Computed values

Calculations on MgMnZrS4 (Imma) with r2SCAN + SOC yield a Mn orbital moment for magnetization along the c axis of 0.004 μB and a μ_orb of Mn (spins ∥ b) of 0.004 μB.
Calculations on FeScC2 (P4/nmm) with r2SCAN + SOC yield a Sc orbital moment for magnetization along the c axis of -0.001 μB, a Fe orbital moment for magnetization along the c axis of 0.040 μB, an orbital moment of Sc for a-axis magnetisation of -0.002 μB and an orbital moment of Fe for a-axis magnetisation of 0.036 μB.
Calculations on lithium iron arsenide (LiFeAs) (P4/nmm) with r2SCAN + SOC yield a Fe orbital magnetic moment (spin quantization axis along [1 −1 0]) of 0.065 μB and a Fe orbital magnetic moment (spin quantization axis along [110]) of 0.067 μB.
Calculations on OsRbBr6 (R-3m) with r2SCAN + SOC yield an Os orbital moment for magnetization along the c axis of 0.064 μB, a Br orbital moment for magnetization along the c axis of 0.022 μB, an orbital moment of Os for a-axis magnetisation of 0.050 μB and an orbital moment of Br for a-axis magnetisation of 0.016 μB.